CuBa2O2F2 (I4/mmm), neutral Cu-site vacancy (V(Cu)), 35-atom cell, from the pure elements
functional: r2SCAN+SOC
remark: doubtful: it includes the strain energy of another functional's geometry
defect formation energy: 1.25 eV

Pt6Ir2GeSi7 (Pm), neutral Si-site vacancy (V(Si)) (site 2 of 7), 32-atom cell, from the pure elements
functional: r2SCAN+D3(BJ)-ATM
remark: doubtful: it includes the strain energy of another functional's geometry
defect formation energy: 1.98 eV

RhKCs2Cl6 (Fm-3m), neutral Cs-on-K antisite (Cs(K)), 40-atom cell, from the pure elements
functional: PET-OMat-S (machine-learned potential)
defect formation energy: 0.38 eV

Ti3Ge (Pm-3n), neutral Ti-on-Ge antisite, 32-atom cell, Ge-rich
functional: r2SCAN meta-GGA
defect formation energy: 2.50 eV

PdMoTi2 (Fm-3m), neutral Mo-on-Pd antisite (Mo(Pd)), 32-atom cell, from the pure elements
functional: DFT (PBEsol)
defect formation energy: 1.35 eV

Al3PAsSb (P3m1), neutral As vacancy (site 2 of 2), 48-atom cell, from the pure elements
functional: DFT (PBEsol)
remark: doubtful
defect formation energy: 3.22 eV

Zn3LaSi (I4mm), neutral Zn-on-Si antisite (Zn(Si)), 25-atom cell, from the pure elements
functional: PET-OMAD-S (machine-learned potential)
defect formation energy: 0.75 eV

Sn2InPd2RhY3 (Cm), neutral Pd self-interstitial (Pd(i)), 27-atom cell, from the pure elements
functional: r2SCAN meta-GGA
defect formation energy: 1.39 eV

CrTiAs (P-62m), neutral As-on-Ti antisite (As(Ti)), 27-atom cell, from the pure elements
functional: SevenNet-l3i5 (machine-learned potential)
defect formation energy: 2.37 eV

Sb2SSeI2 (Pm), neutral Se-on-I antisite (Se(I)) (3-fold site), 24-atom cell, from the pure elements
functional: DFT-LDA
defect formation energy: 1.43 eV

AlGa3Rh4La2 (P-4m2), neutral Rh-site vacancy (V(Rh)) (site 3 of 3), 30-atom cell, from the pure elements
functional: DFT (PBEsol)
defect formation energy: 1.81 eV

VNbI6 (P-31m), neutral I-site vacancy (v(I)), 24-atom cell, from the pure elements
functional: HSE06+D3(BJ)
remark: doubtful: it includes the strain energy of another functional's geometry
defect formation energy: 2.58 eV

W3Si5C8 (Cm), neutral W-site vacancy (V(W)) (site 2 of 3), 32-atom cell, from the pure elements
functional: DFT (PBEsol)
defect formation energy: 2.36 eV

Sr4Sb3 (I-43d), neutral Sb-on-Sr antisite, 28-atom cell, Sr-rich
functional: LAK
remark: doubtful: it includes the strain energy of another functional's geometry
defect formation energy: 4.14 eV

TcCoCl6 (P-31m), neutral Tc self-interstitial (Tc(i)), 24-atom cell, from the pure elements
functional: r2SCAN+rVV10
remark: doubtful
defect formation energy: 1.11 eV

Ti4MgO8 (I-4m2), neutral Ti self-interstitial (Ti(i)), 26-atom cell, from the pure elements
functional: TM
remark: doubtful: it includes the strain energy of another functional's geometry
defect formation energy: -1.34 eV

GaIn2PSb2 (P3m1), neutral Ga-on-P antisite (Ga(P)), 24-atom cell, from the pure elements
functional: DFT (PBEsol)
defect formation energy: 1.31 eV

ScY3La12 (P4/mmm), neutral Y-on-La antisite (Y(La)) (site 5 of 5), 32-atom cell, from the pure elements
functional: OFR2
remark: doubtful: it includes the strain energy of another functional's geometry
defect formation energy: 0.11 eV

PtCa2O4 (Cmmm), neutral Ca-site vacancy (V(Ca)), 28-atom cell, from the pure elements
functional: r2SCAN+D3(BJ)
defect formation energy: 8.40 eV

InPd7Sb2As2 (C2/m), neutral As-on-Pd antisite (As(Pd)) (12-fold site), 48-atom cell, from the pure elements
functional: r2SCAN meta-GGA
defect formation energy: 1.61 eV

Ru3CoNiAl5 (P4mm), neutral Ru vacancy (next to 8 Al, 1 Co and 5 Ru), 40-atom cell, from the pure elements
functional: r2SCAN+rVV10
defect formation energy: 1.58 eV

AlHf2N MAX phase, neutral Al-on-Hf antisite (Al(Hf)), 32-atom cell, from the pure elements
functional: PET-MAD-S 1.6 (machine-learned potential)
defect formation energy: 2.19 eV

AuPd3 (I4/mmm), neutral Au-on-Pd antisite (Au(Pd)) (site 1 of 2), 32-atom cell, Au-rich
functional: DFT (PBEsol)
defect formation energy: -0.19 eV

Ni5Pd2Fe (I4/mmm), neutral Fe-site vacancy (V(Fe)), 32-atom cell, from the pure elements
functional: HSE06 hybrid DFT
remark: doubtful: it includes the strain energy of another functional's geometry
defect formation energy: 1.56 eV

GaIn7Se7S (Pm), neutral In-site vacancy (V(In)) (site 6 of 7), 32-atom cell, from the pure elements
functional: DFT-LDA
remark: doubtful: it includes the strain energy of another functional's geometry
defect formation energy: 2.51 eV

Zn9Sc2Ca (C2/m), neutral Zn-site vacancy (V(Zn)) (site 1 of 4), 36-atom cell, from the pure elements
functional: DFT-LDA
remark: doubtful: it includes the strain energy of another functional's geometry
defect formation energy: 2.31 eV

Al3InP4 (R3m), neutral In-on-P antisite (In(P)) (site 1 of 4), 32-atom cell, from the pure elements
functional: LAK
remark: doubtful: it includes the strain energy of another functional's geometry
defect formation energy: 3.59 eV

GaAu4Ba2Ge3 (P-4m2), neutral Ba-site vacancy (V(Ba)), 30-atom cell, from the pure elements
functional: HSE06 hybrid DFT
remark: doubtful: it includes the strain energy of another functional's geometry
defect formation energy: 3.79 eV

In5Bi2Te (Fmm2), neutral Bi vacancy, 32-atom cell, from the pure elements
functional: DFT (PBEsol)
defect formation energy: 0.74 eV

Y3Zn2Al3 (Cmcm), neutral Y vacancy (next to 5 Al, 6 Y and 4 Zn), 48-atom cell, from the pure elements
functional: r2SCAN+D3(BJ)-ATM
defect formation energy: 2.82 eV

Zr2Hf2C3 (P-1), neutral C-site vacancy (V(C)) (next to 4 Hf and 2 Zr), 28-atom cell, from the pure elements
functional: MACE-MPA-0 (machine-learned potential)
defect formation energy: 2.05 eV

ZrMg3 (P4/mmm), neutral Mg-on-Zr antisite (Mg(Zr)), 32-atom cell, Zr-rich
functional: r2SCAN meta-GGA
defect formation energy: 0.22 eV